Crystal, Space group, System, Method, Remark, Result
hexagonal Ti2InN, "P6_3/mmc, no. 194", "Pd dopant on a Ti site (Pd_Ti), substituted fraction x = 1/16", AM05, -, N(E) within ~0.4 eV of EF 0.497 states/eV per atom
rhombohedral Mn2Al5, "R-3m, no. 166", "vanadium dopant on a Mn site, substituted fraction x = 1/8", DFT (r2SCAN), -, N(E) within ~0.4 eV of EF 0.598 states/eV per atom; spin polarization P close to the Fermi level -46.96 %; largest local magnetic moment (spin contribution) 2.761 μB
monoclinic Nb5Ru, "C2/m, no. 12", -, HSE12s, -, N(E) within ~0.4 eV of EF 0.705 states/eV per atom
tetragonal Ti3Se2, "I4/mmm, no. 139", -, r²SCAN+D3(BJ), -, N(E) within ~0.4 eV of EF 0.552 states/eV per atom
monoclinic Pt9Ge5As, "P2_1/m, no. 11", intermediate pair configuration, DFT (r2SCAN), -, N(E) within ~0.4 eV of EF 0.363 states/eV per atom
hexagonal SrPdSb, "P6_3/mmc, no. 194", "Bi dopant on a Sb site (Bi_Sb), substituted fraction x = 1/8", DFT (PBEsol), -, N(E) within ~0.4 eV of EF 0.682 states/eV per atom
HfTi3C2As2, P3m1, "Ta substituting for Ti (site 1 of 3), 1 in 12", hybrid DFT (HSE06), -, N(E) within ~0.4 eV of EF 0.428 states/eV per atom
U3Fe2PtGa3, P3, "Cu substituting for Fe (next to 6 Ga and 3 U), 1 in 6", DFT (PBEsol), doubtful, N(E) within ~0.4 eV of EF 1.593 states/eV per atom; spin polarization P close to the Fermi level 42.78 %; cell spin magnetic moment 10.14 μB; largest local magnetic moment (spin contribution) 1.285 μB
Fe5Si3, P63/mcm, "Pt substituting for Fe (15-fold site), 1 in 20", EV93, -, N(E) within ~0.4 eV of EF 0.753 states/eV per atom; spin polarization P close to the Fermi level -50.32 %; cell spin magnetic moment 31.24 μB; largest local magnetic moment (spin contribution) 2.053 μB
orthorhombic AgPSe, "Pnma, no. 62", -, MS-PBEl, -, N(E) within ~0.4 eV of EF 0.112 states/eV per atom
trigonal Hf2ZrTiN4, "P3m1, no. 156", "O dopant on a N site (O_N) (next to 6 Hf), substituted fraction x = 1/16", DFT (r2SCAN), -, N(E) within ~0.4 eV of EF 0.290 states/eV per atom
tetragonal FePd6Al, "P4/mmm, no. 123", "neutral Pd-on-Al antisite (Pd_Al), 32 atoms per supercell", SCAN+rVV10, -, N(E) within ~0.4 eV of EF 0.750 states/eV per atom; spin polarization P close to the Fermi level -23.65 %; cell spin magnetic moment 18.75 μB; largest local magnetic moment (spin contribution) 3.494 μB
La4PSb2As, Cmmm, -, DFT-LDA, -, N(E) within ~0.4 eV of EF 0.183 states/eV per atom
rhombohedral PtNi2Cu4, "R3m, no. 160", "Co dopant on a Cu site (Co_Cu) (next to 6 Cu, 3 Ni and 3 Pt), doped with 6.25% cobalt", DFT (PBEsol), -, N(E) within ~0.4 eV of EF 0.877 states/eV per atom; spin polarization P close to the Fermi level -21.25 %; cell spin magnetic moment 3.065 μB; largest local magnetic moment (spin contribution) 1.755 μB
cubic MgRuIrGe, "F-43m, no. 216", "neutral Ru-on-Ir antisite (Ru_Ir), 32 atoms per supercell", DFT (r2SCAN), -, N(E) within ~0.4 eV of EF 0.483 states/eV per atom
orthorhombic Cu2ZnSnSe2Te2, "Fmm2, no. 42", "neutral Zn-on-Cu antisite (Zn_Cu), 32 atoms per supercell", BEEF-vdW, -, N(E) within ~0.4 eV of EF 0.202 states/eV per atom